- reduced-density amorphous InGaZnO4 (ρ = 5.24 g cm⁻³), O atom (bonded to 3 In and 1 Ga at 1.92 to 2.47 Å), quenched structure 6, no defects: r2SCAN (remark: such values missed their lab check; a learned potential made the glass) C_Q (e²qQ/h) of ¹⁷O 3.75 MHz, EFG asymmetry parameter η 0.60
- interstitial N2 in a-InGaZnO with In:Ga:Zn = 2:1:3, at a site beside a void where it rests at charge 0 as an N2 molecule, with N bonded to In at 2.60 Å, and N bonded to Zn at 2.42 Å, Fermi level at the conduction band minimum, against N2 gas: HISS (remark: a learned potential made the glass; not checked against measurements; without dispersion; one site in one model; includes a lasting rearrangement of the glass) formation energy in charge state 0 2.56 eV
- unimolecular decomposition of the free TiCl2I cation to Cl + TiClI⁺: ωB97M-V//ωB97X-D3(BJ) (remark: not checked against measurements; unsure, as CCSD(T) disagrees) energy of dissociation at 0 K 3.41 eV
- wet-etch step in which HBr in water breaks the In-N bond of the InN cluster model InCl2(H2O)-NH2, with 3 extra waters treated explicitly, 1 mol L⁻¹ preassembled etchant, metal first coordinates the incoming group: PBE0-D3(BJ)/SMD//B3LYP-D4 (remark: this method missed its lab check; includes the metal's uptake of water; the metal may hold too few waters) ΔG of the reactant complex vs. separated reactants (25 °C) -44.2 kJ/mol, ΔG of the intermediate vs. separated reactants (bond intact, new ligand other than H2O on the metal, 25 °C) -53.6 kJ/mol, ΔG(isolated reactants → transition state 2) for cleavage of the In–N bond at 25 °C -3.6 kJ/mol, Gibbs energy ΔG of the post-reactive complex relative to the reactants at infinite separation (25 °C) -40.5 kJ/mol
- ferroelectric orthorhombic hafnium dioxide, vacant O site, ground-state configuration in each charge state: HSE06 (remark: not checked against measurements) relaxation volume in charge state +1 with the Fermi level at the valence band maximum -0.9 Å^3, relaxation volume in charge state +1 with the Fermi level at the conduction band minimum 0.5 Å^3
- the reaction CHCHCHCHCH* → CHCHCHCCH* + H* on Si-terminated TaSi2(10-12): rev-vdW-DF2 (remark: the surface itself rearranges) length of the breaking C-H bond in the transition state 1.62 Å, imaginary frequency of the transition state (magnitude, rigid slab) 809 cm^-1, transition-state net Bader charge of the adsorbate -2.42 e, zero-point energy correction to the forward activation energy -0.17 eV
- O-Hf3 dangling bond near the amorphous-HfO2/monolayer-WS2 heterointerface, 1.4 Å into the amorphous HfO2 from interface 2, total charge 0, reaction: O-H + H′2 → O-H′ + HH′: HSE06+D3(BJ) + transition-state theory with a kT/h prefactor (remark: one path at one site in one model; not checked against measurements) lg(k_f/s⁻¹), ZPE-corrected, at 125 °C 0.7, lg(k_f/s⁻¹), ZPE-corrected, at 400 °C 5.9, log10 of the ZPE-corrected reverse rate constant in s⁻¹ at 125 °C 0.7, log10 of the ZPE-corrected reverse rate constant in s⁻¹ at 400 °C 5.9
- one He atom on free-standing monolayer 1H-WSe2 with two Se vacancies, one in each face and as close as they can be, at the transition state for passing through: r²SCAN+rVV10 (remark: bonds of the sheet break open) highest harmonic normal-mode frequency of the guest with all host atoms fixed 781 cm^-1, 2nd highest harmonic vibrational frequency of the guest (sheet fixed) 680 cm^-1
- N on O's site in amorphous In-Ga-Zn oxide (In:Ga:Zn = 5:1:3), at an O site originally bonded to In at 2.07 Å, Zn at 2.15 Å, In at 2.23 Å, In at 2.34 Å: HSE06 (relaxed in HSE06) (remark: a learned potential made the glass; not checked against measurements, and a related check on crystals missed; one site in one model; may include the glass's own relaxation) effective electron–electron correlation energy U 0.55 eV
- otherwise clean Si(001)-2×1, reaction GeH2* → GeH* + H* (decomposition of an adsorbed fragment; the group's H moves to a surface Si atom that is bonded to its site) bridging neighbouring atoms of two dimers in one row (Si and Si), 2.36 nm² cell: rev-vdW-DF2//r²SCAN+rVV10 (remark: r2SCAN+rVV10 missed its lab check on barriers; a state with two lone dangling bonds may have a lower, spin-polarized form) forward reaction barrier, E_a,fwd 0.51 eV, E_a,rev 0.81 eV
- Sn at the Σ7 STGB (boundary plane (21-30), tilt axis [0001]) in hcp Ru, solute in place of Ru, solute density per area 1.64 nm⁻²: r2SCAN shortest Sn-Ru contact 2.71 Å, Bader charge on the tin solute 0.60 e, extra boundary-normal displacement of the grains compared with the clean boundary (positive = expansion) 0.08 Å
- gaseous WCl2Br2, name: dibromodichlorotungsten: r²SCAN-D4//ωB97X-D3(BJ) (remark: the singlet is spin-contaminated, so the true gap is probably about twice this) singlet–triplet splitting ΔE_ST (singlet minus triplet, no ZPE) 0.37 eV
- clean (110) surface of RuAl, F atom (bonded to Al and Ru of the surface) of adsorbed atomic F, at a coverage of 1.00/nm²: RPBE ΔSCF on r²SCAN+rVV10 geometries (remark: its lab check passed, but had no case like this) F 1s XPS peak position on a Fermi-referenced binding-energy scale calibrated with one measured line 684.19 eV
- amorphous In-Ga-Zn oxide (In:Ga:Zn = 1:1:2), Ga atom (bonded to 4 O; 2.93 Å from the defect) at an O vacancy (charge 0; the missing O was bonded to 1 In, 1 Ga and 2 Zn; nearest metals Zn at 1.6 Å, Zn at 1.7 Å, In at 2.1 Å, Ga at 2.9 Å and Ga at 3.7 Å): r2SCAN (remark: not checked against measurements; a learned potential made the glass; includes a lasting rearrangement of the glass; with the core hole its sign may differ) initial-state Ga 1s core-level binding energy shift relative to the Ga average in the defect-free film -0.02 eV, initial-state Ga 1s core-level binding energy shift relative to the same atom in the defect-free structure 0.40 eV
- gas-phase EI fragmentation pathway SbFBr2 + e⁻ → SbFBr + Br⁺ + 2e⁻: r²SCAN-D4//ωB97X-D3(BJ) (remark: not checked against measurements) E_th (thermochemical, 0 K) 14.77 eV
- the product complex of the gas-phase ligand exchange Ir(acac)(cod) + Si2H6 → IrH(cod) + CH3C(O)CHC(CH3)OSiH2SiH3, singlet; acac: acetylacetonate, cod: 1,5-cyclooctadiene: ωB97M-V//ωB97X-D3(BJ) (remark: not checked against measurements) enthalpy at 298 K with respect to the infinitely separated reactants -107.1 kJ/mol
- bare TiN(100) slab, reaction Mo(NtBu)2(NMe2)2 → Mo(NtBu)2(NMe2)* + NMe2* (Mo(NtBu)2(NMe2)2 = bis(tert-butylimido)bis(dimethylamido)molybdenum) at a full inhibitor layer of butanethiol (bound by BuSH → C4H9S* + ½ H2; 5.6 per nm²), less one molecule per cell,, cell footprint 1.78 nm², gas pressure set to 10 Pa: transition-state theory on optB88-vdW//r²SCAN+rVV10 (remark: not checked against measurements; a surface atom is drawn up, over an unknown barrier; from a constrained structure, not a true saddle; its electronic state is in doubt; the reference layer relaxed to a lower form; with estimated vibrations) Arrhenius parameter E_a for the rate constant from the adsorbed state at 250 °C 5.56 eV, base-10 logarithm of the unimolecular rate constant from the adsorbed state in s⁻¹ at 250 °C -45.0, log10 of the reactive uptake coefficient at 250 °C -56.3
- amorphous InGaZnO_x (In/Ga/Zn molar ratio 1/3/2), O atom (bonded to 2 Ga and 2 Zn; to 2 Ga and 1 Zn without the defect; 2.68 Å from the defect) at interstitial H (charge -1; as a hydroxyl; nearest metals Ga at 2.4 Å, Ga at 2.5 Å, Zn at 2.6 Å, Zn at 2.7 Å and In at 2.8 Å): LAK on r²SCAN geometries (remark: such values missed their lab check; a learned potential made the glass; metals trap two of the electrons, and in HSE06 such forms are almost never as stable as charge +1) C_Q (e²qQ/h) of ¹⁷O -2.87 MHz
- corundum (aluminium oxide), Al-site Fe, charge state +2, 3 unpaired electrons, free-carrier scattering neglected, defect concentration 1 × 10²⁰ cm⁻³: PBEsol (partly with r²SCAN force constants) + T-matrix and Boltzmann transport (remark: the same calculation in r2SCAN missed its lab check on dopants that give free carriers; leaves out scattering by the defect's spin or reorientation) mean phonon-defect scattering rate at 2 THz (mass perturbation only) 0.10 ns⁻¹, mean phonon-defect scattering rate at 3 THz (mass perturbation only) 0.64 ns⁻¹, mean phonon-defect scattering rate at 4 THz (mass perturbation only) 2.9 ns⁻¹, mean phonon-defect scattering rate at 6 THz (mass perturbation only) 49 ns⁻¹, mean phonon-defect scattering rate at 8 THz (mass perturbation only) 66 ns⁻¹, mean phonon-defect scattering rate at 12 THz (mass perturbation only) 30 ns⁻¹
- bixbyite indium sesquioxide (Ia-3), In-site vanadium, In site in a shell of 6 O, mean radius 2.19 Å, charge states +1 and 0 with net moments of 1 μB and 2 μB respectively: HSE06 + one-dimensional multiphonon theory (remark: the carrier changes its orbital on the way; the host also self-traps holes; from an extrapolated curve; other routes probably dominate; such values missed their lab check badly, and real capture can be far faster) direct non-radiative multiphonon capture cross-section for holes at room temperature, defect initially in charge state 0 1.1e-20 cm², direct non-radiative multiphonon capture cross-section for holes at 150 K, defect initially in charge state 0 3.2e-21 cm², direct non-radiative multiphonon capture cross-section for holes at 450 K, defect initially in charge state 0 4.4e-20 cm², hole trapping coefficient at room temperature via direct multiphonon emission, trap charge state 0 prior to capture 5.8e-14 cm³/s, apparent activation energy E_σ for hole capture at charge 0, from the cross-section near 300 K 0.08 eV
- zincite (zinc(II) oxide), interstitial N, spin-polarized, total moment 1 μB at charge state +2 and 2 μB at charge state +1, not the lowest-energy structure but a metastable one at charge state +2: DD-r²SCAN (remark: one charge is never the lowest (negative U); from an extrapolated curve; such barriers missed their lab check, and real ones can be far lower) ΔE_b for electron capture, q = +2 (classical, from potential energy curves along the configuration coordinate) 0.42 eV, Marcus barrier for conduction-band electron capture by the +2 charge state 0.57 eV, Marcus barrier for valence-band hole capture by the +1 charge state 0.20 eV
- (Mg, Zr) co-doped layered hexagonal AlN with 8.33% Mg and 8.33% Zr on the cation sites, layers held flat, no applied stress, one SQS realization with cell contents Al40Mg4Zr4N48: HSE06 on r²SCAN+rVV10 geometries (remark: not checked against measurements) ΔE_VBM with respect to the wurtzite phase (aligned at anion sites) 0.89 eV, CBO with respect to the wurtzite phase (anion-aligned, positive if higher than in wurtzite) 0.19 eV
- amorphous InGaZnO_x (In/Ga/Zn molar ratio 3/2/1), In atom (with a share of the trapped electrons; neighbours O at 2.07, 2.18, 2.22, 2.31 and 2.48 Å; nearest metal In at 2.87 Å; 4.16 Å from the defect) at interstitial H (charge -1; as a hydroxyl; nearest metals Zn at 2.5 Å, Ga at 2.5 Å, In at 2.7 Å, In at 2.8 Å and Ga at 3.0 Å): r2SCAN (remark: such values missed their lab check, which had only other elements; a learned potential made the glass; metals trap two of the electrons, and in HSE06 such forms are almost never as stable as charge +1) ¹¹⁵In NMR quadrupolar coupling parameter C_Q -268 MHz, EFG asymmetry parameter η 0.79
- wurtzite Al0.67Sc0.33N alloyed with La at 16.7% of the cation sites, +1% biaxially strained (0001) film, disorder represented by a single Al24Sc16La8N48 SQS, concerted polarization flip through the flat-layered hexagonal structure: LDA (remark: not checked against measurements) ferroelectric switching energy barrier 177.2 meV per formula unit, energy difference between the reversed and initial states at fixed dopant positions 4.7 meV per formula unit, half the switched polarization along c 87.8 μC/cm2